DFT results

With r2SCAN, we obtain for polar orthorhombic (Pca21) HfO2 with Y on 12.5% of the cation sites and compensating vacancies on 3.12% of the O sites (epitaxially strained to the (001) plane of the polar phase at -2% biaxial strain, in its own lowest-energy orientation, single Hf28Y4O62 SQS) (remark: not checked against measurements) an energy relative to the polar Pca21 film of -24.4 meV per formula unit.
Calculations on Al on Zr's site next to Ge on Zr's site in monoclinic ZrO2 in P21/c (in its lowest form at each charge) with HSE06 (remark: not checked against measurements) yield a relaxation volume (charge -3, Fermi level at the valence band top) of 5.6 Å³, a relaxation volume (charge -3, Fermi level at the conduction band bottom) of 7.3 Å³, a slope of the formation energy with tensile biaxial strain in the (001) plane (charge -3, Fermi level at the valence band top) of -86 meV/% and a slope of the formation energy with tensile strain under uniaxial stress along [100] (charge -3, Fermi level at the valence band top) of -165 meV/%.
Calculations on wurtzite GaN in which Mg replaces 18.8% of the cations and 6.25% of the N sites are left vacant for charge compensation (0 GPa, one Ga39Mg9N45 quasirandom supercell, spatially uniform +P to −P switching through P6_3/mmc) with r²SCAN+rVV10 yield a volume per cation site (at the transition state) of 22.45 Å³ and a c/a ratio (at the transition state) of 1.347.
Calculations on Si on C's site next to interstitial C in C in Fd-3m (in its lowest form at each charge) with HSE06 yield a transition level above valence band (0/-2) of 3.84 eV, a pressure coefficient of the transition level's height above the valence band (0/-2) of 0 meV/GPa and a pressure coefficient of the transition level's depth below the conduction band (0/-2) of 5 meV/GPa.
Calculations on O diffusing interstitially in B2Ta in P6/mmm (slowest axis ∥ [001]) with RPBE + harmonic transition-state theory on rescaled r²SCAN geometries and vibrations (remark: not checked against measurements; the real crystal is probably full of vacancies, unlike this ideal one; a lower path may have been missed; most of the impurity would be trapped at vacancies, so a measured diffusivity would be lower) yield a log10 of the diffusivity in m²/s (100 °C) of -22.7, a log10 of the diffusivity in m²/s (400 °C) of -15.3, a log10 of the diffusivity in m²/s (800 °C) of -11.9, an activation energy of diffusion (Arrhenius slope at 400 °C) of 1.23 eV and a log10 of the diffusion prefactor D0 in m²/s (400 °C) of -6.1.
Calculations on the reaction Ca* + 2 F* + 2 Zn(C2H5)2(g) → Ca vacancy + Ca(C2H5)2(g) + 2 ZnF(C2H5)(g) at a top Ca atom (originally bonded to 7 F) on CaF2(111) (1.52 nm² cell) with HSE06-D3(BJ)//r²SCAN+rVV10 (remark: r2SCAN+rVV10 missed its lab check on which materials etch) yield an overall reaction energy per atom removed of 9.65 eV.
Calculations on Ir on Al's site in wurtzite AlN in P63mc (charge -2, spin 1, about C3v symmetry, nucleus: Al with 4 N at 1.83 to 1.93 Å, 3.09 Å from the atom with the most spin, mean of 6 alike) with HSE06 (remark: the isotropic part lacks core polarization) yield an isotropic ²⁷Al hyperfine coupling a of -2.64 MHz and an axial ²⁷Al hyperfine coupling b (A∥ = a + 2b) of 0.66 MHz.
With HSE06 ΔSCF on r²SCAN+rVV10 geometries, we obtain for an Al atom (in C4H10AlO; bonded to O and C, and to 2 O of the surface) of the adsorbed product of the step O-H* + AlMe2(OiPr) → O-AlMe(OiPr)* + CH4 on hydroxylated (0001) surface of wurtzite ZnO with 5.6 bridging OH groups per nm² (0.92 nm⁻² coverage) (remark: not checked against measurements; the slab has an unscreened polarization field; the product may have lower forms) a core-level Al 2p3/2 binding-energy shift (relative to Al bonded to O and 2 C in gaseous AlMe2(OiPr)) of -3.41 eV.
Calculations on the reaction Ni(Cp)* → Ni* + (Cp)* on Al-terminated Ni2Al3(10-11) with rev-vdW-DF2 (remark: a much lower path may exist) yield a Ni-C distance in the transition state (breaking bond) of 2.28 Å, a magnitude of the transition state's imaginary frequency (rigid slab) of 76 cm-1, a net Bader charge on the adsorbate in the transition state of -3.58 e and a zero-point correction to the forward barrier of -0.13 eV.
Calculations on Nb on Te's site in free-standing monolayer 2H-MoTe2 with dielectric-dependent range-separated hybrid r²SCAN yield a highest stable charge of 1 e and a lowest stable charge of -1 e.
Calculations on the reactant complex of the gas-phase protolysis Cu(hfac)(vtms) + H2O2 → Cu(vtms)(OOH) + Hhfac (singlet; Hhfac: hexafluoroacetylacetone (enol), hfac: hexafluoroacetylacetonate, vtms: vinyltrimethylsilane, SiC5H12) with ωB97M-V//ωB97X-D3(BJ) (remark: not checked against measurements) yield an enthalpy at 298 K relative to the separated reactants of -35.6 kJ/mol.
With ωB97M-V without VV10//ωB97X-D3(BJ), we obtain for gaseous CoCp(CO)(thf) (name: carbonyl(cyclopentadienyl)(tetrahydrofuran)cobalt) (remark: not checked against measurements; a ground state's spin is unsure) a mean static electronic polarizability of 21.9 Å³.
Calculations on Nb substituted for one Ti atom 0.2 Å below the TiN(100) surface with r²SCAN+rVV10 on rescaled rev-vdW-DF2 geometries (remark: the same calculation in rev-vdW-DF2 missed its lab check on pure metals) yield a substitution energy (Nb taken from solid Nb, Ti returned to solid Ti) of 1.44 eV.
With r2SCAN, we obtain for an In atom (bonded to 6 O; to 5 O without the defect; 3.51 Å from the defect) at interstitial H (charge -1; as H on metal; nearest metals Zn at 1.7 Å, In at 1.9 Å, In at 2.7 Å, In at 3.1 Å and In at 3.2 Å) in indium zinc oxide (amorphous, 2 In per 1 Zn) (remark: not checked against measurements; a learned potential made the glass; usually not the lowest form at this charge; without the cell's charged background, about 0.2 eV higher per unit of positive charge; with the core hole its sign may differ) an initial-state In 1s binding-energy shift (relative to its element's mean in the defect-free film) of -0.13 eV and an initial-state In 1s binding-energy shift (relative to the same atom without the defect) of -0.28 eV.
With PBEsol on HSE06 geometries, we obtain for Nb on Ga's site in β-Ga2O3 in C2/m (charge +1, spin 1/2, on the Ga site with 6 O at a mean 2.00 Å, about Cs symmetry, nucleus: Ga with 4 O at 1.82 to 1.90 Å, 3.38 Å from the atom with the most spin) a quadrupole coupling eQVzz/h of ⁶⁹Ga of 20.8 MHz and a net spin on the atom (in its Voronoi cell) of 0.002 electrons.
With ωB97X-D3(BJ), we obtain for the reactant complex of the gas-phase protolysis Ta((CH3)3CN)(N(CH3)2)3 + N2H4 → Ta((CH3)3CN)(N(CH3)2)2(NH2NH) + HN(CH3)2 (calculated as a singlet) a H-N distance (bond that the reaction forms) of 2.14 Å and a H-N Mayer bond order (bond that the reaction forms) of 0.02.
With optB86b-vdW, we obtain for 6-layer MoS2 with stacking order AbA-CaC-AbA-BcB-CaC-AbA (anion positions in capital letters, lowest atomic plane first) (remark: not checked against measurements) a lattice constant (fixed at the lone layer's) of 3.161 Å, an electrostatic potential step (vacuum above minus below) of -178.3 mV and an out-of-plane 2D polarization (positive upward) of -1.579 pC/m.
Calculations on the surface reaction CHC(C)OH_ads → CHC(C)O_ads + H_ads on single-crystal Ir(100) with harmonic transition-state theory on optB88-vdW//rev-vdW-DF2 (remark: the same calculation in rev-vdW-DF2 missed its lab check on barriers) yield a log10 of the forward rate constant in s⁻¹ (200 °C) of 0.4, a log10 of the forward rate constant in s⁻¹ (300 °C) of 2.6, a log10 of the forward rate constant in s⁻¹ (400 °C) of 4.1 and a log10 of the backward rate constant in s⁻¹ (300 °C, per site at unit coverages) of 0.4.
Calculations on near-interface N_O in an a-Al2O3/a-InGa3Zn2O8 stack (5.2 Å into the amorphous Al2O3 from interface 1, at a site bonded to 4 Al, Fermi level at the VBM of amorphous InGa3Zn2O8, against N2 molecules and O2 molecules) with r2SCAN (remark: one site in one model; includes a wider rearrangement of the stack; not checked against measurements) yield a formation energy (charge +3) of 3.05 eV and a formation energy (charge +2) of 3.73 eV.
With optB88-vdW//rev-vdW-DF2, we obtain for the reaction SiH3N(C(CH3)(NCH(CH3)2))(CH(CH3)2)* → SiH2N(C(CH3)(NCH(CH3)2))(CH(CH3)2)* + H* on Co/Si-terminated CoSi2(110) (remark: the same calculation in rev-vdW-DF2 missed its lab check; a lower, chelated state may have been missed; it probably has a faster way to split) an activation barrier from the adsorbed reactant of 0.57 eV.
Calculations on the recoil ejection of W from the surface of clean W(110) surface after addition of 4.7 O/nm² (θ = 0° kick along the outward normal to W, anchored by 10 W-W and 2 W-O bonds, 1.15 Å below the highest atom, 0.85 nm² cell, 0 K) with PBEsol on r²SCAN geometries (remark: the same calculation in r2SCAN missed its lab check on differences between elements' cohesive energies; the free atom's calculated spin isn't the real one's) yield a frozen-atom removal energy (to take neutral W far away with every atom frozen) of 12.21 eV.
Calculations on an O atom (bonded to 3 Ga; 3.58 Å from the defect) at interstitial H (charge +1; as a hydroxyl; nearest metals Ga at 2.5 Å, Ga at 2.6 Å, Ga at 2.6 Å, Ga at 2.7 Å and Ga at 3.3 Å) in amorphous Ga-Zn oxide (Ga:Zn = 5:1) with r2SCAN (remark: not checked against measurements; a learned potential made the glass; includes a lasting rearrangement of the glass; without the cell's charged background, about 0.2 eV higher per unit of positive charge; with the core hole its sign may differ) yield an initial-state O 1s binding-energy shift (relative to its element's mean in the defect-free film) of 0.00 eV and an initial-state O 1s binding-energy shift (relative to the same atom without the defect) of 0.03 eV.
With PBEsol on r²SCAN+rVV10 geometries, we obtain for an MFM capacitor at V = 0 (film: Pca21 HfO2 (111), both electrodes: Ru (0001)) (6 cation planes thick, hcp Ru strained to fit the film, abrupt single-domain model, polarization counted from cubic fluorite, with 1/2 H added for each outermost cation at its top interface, polarized toward the top interface) (remark: not checked against measurements) a shift of the top interface's electron barrier from the stoichiometric interface's of -0.08 eV.
Calculations on a bilayer of H-WSeTe (Se-W-Te from the bottom) in AbA BcB stacking (sites lettered from the bottom, anions in capitals) with rev-vdW-DF2 (remark: not checked against measurements; sensitive to the choice of valence shells) yield an interlayer spacing between the facing atomic planes of 3.287 Å.